Calculated properties

Cs2CoCrS4 (Fddd) by r2SCAN+rVV10 → spontaneous magnetization 0.052 T
Ti2Ni9Ir (C2/m) by DFT-r2SCAN → spontaneous magnetization 0.18 T, electron spin polarisation at εF -38 %
Li4ScUO6 (C2) by r2SCAN+U → spontaneous magnetization 0.091 T
LiPaAsO (P4/nmm) by DFT-r2SCAN → spontaneous magnetization 0.17 T, electron spin polarisation at εF 91 %
KSrVCl6 (P-31c) by r2SCAN+U+rVV10 → spontaneous magnetization 0.089 T
Y2Co3P4 (P-4m2) by DFT-r2SCAN → spontaneous magnetization 0.061 T, electron spin polarisation at εF 6 %
MoPd12Ga3 (P4/mmm) by DFT-r2SCAN → spontaneous magnetization 0.026 T, electron spin polarisation at εF 14 %
NbWCr4 (F-43m) by DFT-r2SCAN → spontaneous magnetization 0.13 T, electron spin polarisation at εF 9 %
La2Pt3Al9 (C2/c) by DFT-r2SCAN → spontaneous magnetization 0.033 T, electron spin polarisation at εF 33 %
Ti12In3Ge (Pmmm) by DFT-r2SCAN → spontaneous magnetization 0.041 T, electron spin polarisation at εF 14 %
Fe2Pd8As (C2/m) by DFT-r2SCAN → spontaneous magnetization 0.60 T, electron spin polarisation at εF -38 %
Cs3La2PuTe6 (C2/m) by r2SCAN+rVV10 → spontaneous magnetization 0.12 T
Sc2CrGa3 (P63/mmc) by DFT-r2SCAN → spontaneous magnetization 0.35 T, electron spin polarisation at εF -50 %
Co3RuIr4 (P4/mmm) by DFT-r2SCAN → spontaneous magnetization 0.25 T, electron spin polarisation at εF -13 %
Rb2Cu2MnTe4 (C2/m) by r2SCAN+rVV10 → spontaneous magnetization 0.16 T, electron spin polarisation at εF 46 %
Co3Ni (Imm2) by DFT-r2SCAN → spontaneous magnetization 1.69 T, electron spin polarisation at εF -69 %